DFT results

Task: estimate the r²SCAN+rVV10 result for one HF molecule on free-standing monolayer h-BN with a ten-atom hole (two fused rings) whose 8 rim atoms each carry one H (permeation TS, relaxed defect asymmetric about the sheet plane, one side designated upper) (remark: within the noise).
Answer: harmonic frequency of the guest's 5th highest mode (frozen sheet) 72 cm⁻¹ and imaginary frequency along the path in the rigid-sheet approximation 39 cm⁻¹

Q: What does r²SCAN+rVV10 give for an individual H₂S molecule on an unsupported graphene monolayer containing a single-ring six-vacancy cluster with 6 O_C substitutions on its rim (at the maximum of the minimum-energy path through the sheet)?
A: The harmonic frequency of the guest's 7th highest mode (frozen sheet) is 123 cm⁻¹ and the imaginary frequency along the path in the rigid-sheet approximation is 132 cm⁻¹.

Task: estimate the r²SCAN+rVV10 result for a single Cl atom on free-standing nanoporous graphene (one hexagon of six C atoms removed, 6 pore-edge atoms substituted by N) (at the point of landing).
Answer: highest harmonic wavenumber of the guest with the sheet frozen 122 cm⁻¹

Q: What does r²SCAN+rVV10 give for one argon atom on suspended defect-free graphene (at the maximum of the minimum-energy path through the sheet) (remark: bonds of the sheet break open)?
A: The highest harmonic wavenumber of the guest with the sheet frozen is 469 cm⁻¹ and the guest harmonic frequency ω (mode 2 in descending order, sheet held rigid) is 286 cm⁻¹.

Task: estimate the r²SCAN+rVV10 result for a single S atom on free-standing nanoporous graphene (one hexagon of six C atoms removed, 6 pore-edge atoms substituted by O) (at the maximum of the minimum-energy path through the sheet).
Answer: highest harmonic wavenumber of the guest with the sheet frozen 157 cm⁻¹ and guest harmonic frequency ω (mode 2 in descending order, sheet held rigid) 156 cm⁻¹

Task: estimate the r²SCAN+rVV10 result for one He atom on free-standing monolayer 1T-HfS2 with one S vacancy in the upper face (at the transition state for passing through).
Answer: highest harmonic wavenumber of the guest with the sheet frozen 700 cm⁻¹, guest harmonic frequency ω (mode 2 in descending order, sheet held rigid) 694 cm⁻¹ and imaginary frequency along the path in the rigid-sheet approximation 423 cm⁻¹

Task: estimate the r²SCAN+rVV10 result for a single Br atom on freestanding graphene with one C monovacancy (at the point of landing).
Answer: highest harmonic wavenumber of the guest with the sheet frozen 239 cm⁻¹ and guest harmonic frequency ω (mode 2 in descending order, sheet held rigid) 106 cm⁻¹

Q: What does r²SCAN+rVV10 give for one chlorine atom on defect-free free-standing hexagonal bilayer SiO₂ (at the point of landing) (remark: within the noise)?
A: The highest harmonic wavenumber of the guest with the sheet frozen is 67 cm⁻¹, the guest harmonic frequency ω (mode 2 in descending order, sheet held rigid) is 49 cm⁻¹ and the harmonic wavenumber of the guest with the sheet held still (3rd highest mode, negative if imaginary) is -38 cm-1.

Task: estimate the r²SCAN+rVV10 result for one He atom on free-standing graphene with a six-atom hole (one ring) whose 6 rim atoms are replaced by N (at the transition state for passing through).
Answer: highest harmonic wavenumber of the guest with the sheet frozen 211 cm⁻¹, guest harmonic frequency ω (mode 2 in descending order, sheet held rigid) 185 cm⁻¹ and imaginary frequency along the path in the rigid-sheet approximation 116 cm⁻¹

Task: estimate the r²SCAN+rVV10 result for one H atom on free-standing graphene with a single C vacancy (at the transition state for passing through).
Answer: highest harmonic wavenumber of the guest with the sheet frozen 3496 cm⁻¹, guest harmonic frequency ω (mode 2 in descending order, sheet held rigid) 1417 cm⁻¹ and 3rd highest guest harmonic frequency in the rigid-membrane approximation 315 cm⁻¹

Q: What does r²SCAN+rVV10 give for one He atom on free-standing monolayer 1H-WS2 with two S vacancies, one in each face and as close as they can be (at the transition state for passing through) (remark: bonds of the sheet break open)?
A: The highest harmonic wavenumber of the guest with the sheet frozen is 951 cm⁻¹ and the guest harmonic frequency ω (mode 2 in descending order, sheet held rigid) is 689 cm⁻¹.

Task: estimate the r²SCAN+rVV10 result for one oxygen atom on suspended defect-free graphene (at the point of landing).
Answer: highest harmonic wavenumber of the guest with the sheet frozen 707 cm⁻¹, guest harmonic frequency ω (mode 2 in descending order, sheet held rigid) 526 cm⁻¹ and 3rd highest guest harmonic frequency in the rigid-membrane approximation 411 cm⁻¹

Q: What does r²SCAN+rVV10 give for one Se atom on ML h-BN (freestanding, no defects) (at the point of landing)?
A: The highest harmonic wavenumber of the guest with the sheet frozen is 204 cm⁻¹.

Q: What does r²SCAN+rVV10 give for a single Br atom on freestanding 1L h-BN with one V_N defect (permeation TS, relaxed defect asymmetric about the sheet plane, one side designated upper)?
A: The highest harmonic wavenumber of the guest with the sheet frozen is 352 cm⁻¹, the guest harmonic frequency ω (mode 2 in descending order, sheet held rigid) is 313 cm⁻¹ and the harmonic wavenumber of the guest with the sheet held still (3rd highest mode, negative if imaginary) is -100 cm-1.

Task: estimate the r²SCAN+rVV10 result for a single O atom on freestanding 1L h-BN with one V_N defect (the relaxed defect's two sides differ, and one is called the upper, where it lands from above).
Answer: highest harmonic wavenumber of the guest with the sheet frozen 856 cm⁻¹, guest harmonic frequency ω (mode 2 in descending order, sheet held rigid) 697 cm⁻¹ and 3rd highest guest harmonic frequency in the rigid-membrane approximation 311 cm⁻¹

Q: What does r²SCAN+rVV10 give for one Xe atom on free-standing pristine graphene (at the transition state for passing through) (remark: bonds of the sheet break open)?
A: The highest harmonic wavenumber of the guest with the sheet frozen is 264 cm⁻¹ and the guest harmonic frequency ω (mode 2 in descending order, sheet held rigid) is 157 cm⁻¹.

Q: What does r²SCAN+rVV10 give for one F atom on free-standing monolayer h-BN with a four-atom hole (one N and its three neighbours) whose 6 rim atoms are replaced by O (at the maximum of the minimum-energy path through the sheet)?
A: The highest harmonic wavenumber of the guest with the sheet frozen is 204 cm⁻¹ and the guest harmonic frequency ω (mode 2 in descending order, sheet held rigid) is 142 cm⁻¹.

Q: What does r²SCAN+rVV10 give for a single Ne atom on free-standing nanoporous graphene (one hexagon of six C atoms removed, 6 pore-edge atoms substituted by N) (at the maximum of the minimum-energy path through the sheet)?
A: The highest harmonic wavenumber of the guest with the sheet frozen is 156 cm⁻¹ and the guest harmonic frequency ω (mode 2 in descending order, sheet held rigid) is 136 cm⁻¹.

Q: What does r²SCAN+rVV10 give for one H atom on ML h-BN (freestanding, no defects) (at the point of landing)?
A: The harmonic wavenumber of the guest with the sheet held still (3rd highest mode, negative if imaginary) is -203 cm-1.

Task: estimate the r²SCAN+rVV10 result for one Ne atom on free-standing monolayer h-BN with a four-atom hole (one N and its three neighbours) whose 6 rim atoms are replaced by O (at the maximum of the minimum-energy path through the sheet).
Answer: highest harmonic wavenumber of the guest with the sheet frozen 211 cm⁻¹ and guest harmonic frequency ω (mode 2 in descending order, sheet held rigid) 198 cm⁻¹

Q: What does r²SCAN+rVV10 give for the system of one S atom and a single unsupported 1H-WS₂ sheet without defects (at the point of landing)?
A: The highest harmonic wavenumber of the guest with the sheet frozen is 451 cm⁻¹, the guest harmonic frequency ω (mode 2 in descending order, sheet held rigid) is 116 cm⁻¹ and the 3rd highest guest harmonic frequency in the rigid-membrane approximation is 114 cm⁻¹.

Task: estimate the r²SCAN+rVV10 result for a single Si atom on freestanding 1L h-BN with one V_N defect (the relaxed defect's two sides differ, and one is called the upper, where it lands from above).
Answer: highest harmonic wavenumber of the guest with the sheet frozen 461 cm⁻¹, guest harmonic frequency ω (mode 2 in descending order, sheet held rigid) 461 cm⁻¹ and 3rd highest guest harmonic frequency in the rigid-membrane approximation 361 cm⁻¹

Task: estimate the r²SCAN+rVV10 result for CH₄/SiO₂ (single molecule on a pristine free-standing hexagonal bilayer) (at the maximum of the minimum-energy path through the sheet).
Answer: harmonic frequency of the guest's 13th highest mode (frozen sheet) 255 cm⁻¹, harmonic frequency of the guest's 14th highest mode (frozen sheet) 133 cm⁻¹ and imaginary frequency along the path in the rigid-sheet approximation 216 cm⁻¹

Task: estimate the r²SCAN+rVV10 result for the system of one Ar atom and a single unsupported 1H-WS₂ sheet without defects (at the maximum of the minimum-energy path through the sheet).
Answer: highest harmonic wavenumber of the guest with the sheet frozen 487 cm⁻¹, guest harmonic frequency ω (mode 2 in descending order, sheet held rigid) 486 cm⁻¹ and real wavenumber along the path with the sheet held still 228 cm-1